DFT results

Crystal; Space group; Theory; Result
SrIrZnSn; R3m; PBEsol; "C13 34.53 GPa; C33 86.08 GPa; C44 23.17 GPa; Poisson's ratio (Voigt–Reuss–Hill average) 0.317; polycrystalline P-wave velocity 3.605 km/s; transverse elastic wave velocity in the polycrystal 1.868 km/s"
Nb2Mn3Ge; R-3m, #166; PBEsol; "C13 148.0 GPa; C33 397.1 GPa; C44 101.5 GPa; largest single-site spin moment (m_max) 1.085 Bohr magnetons; Poisson's ratio (Voigt–Reuss–Hill average) 0.309"
Ta2CrMn3; R-3m, #166; PBEsol; "C13 182.6 GPa; C33 389.7 GPa; C44 80.88 GPa; largest single-site spin moment (m_max) 0.872 Bohr magnetons; Poisson's ratio (Voigt–Reuss–Hill average) 0.337"
ordered MgSe0.5Te0.5; R-3m, #166; LDA; "C13 35.22 GPa; C33 109.6 GPa; C44 44.23 GPa; Poisson's ratio (Voigt–Reuss–Hill average) 0.221; polycrystalline P-wave velocity 4.981 km/s; transverse elastic wave velocity in the polycrystal 2.980 km/s"